Compound; Space group; Functional; Remark; Result
rhombohedral TlLuS2; R-3m; r2SCAN; -; "electron density of states mass 1.7 m_e; effective density of conduction states at 300 K 5.8e+19 per cm³; distance to the next conduction band 0.56 eV; hole mass 0.37 m_e; hole density of states mass 0.44 m_e; effective density of valence states at 300 K 7.3e+18 per cm³"
monoclinic La4Co4Ga; C2/m; r2SCAN; metallic, and in good metals electrons carry most of the heat; "bulk over shear modulus 3.84; longitudinal sound speed 3.19 km/s; transverse sound speed 1.40 km/s; mean sound speed 1.58 km/s; Debye temperature 168 K; minimum lattice thermal conductivity 0.42 W/(m K)"
AcZnTaO5; C2/c; r2SCAN; -; "field gradient Vzz (Zn) 3.72 ×10²¹ V/m²; field gradient's asymmetry (Zn) 0.00; quadrupole coupling size (Zn) 11.0 MHz; highest NQR line (Zn) 3.30 MHz; field gradient Vzz (Ac) 57.5 ×10²¹ V/m²; field gradient's asymmetry (Ac) 0.20"
monoclinic SnSiSe3; P2_1/c; r2SCAN+rVV10; -; mean electron mass 0.83 m_e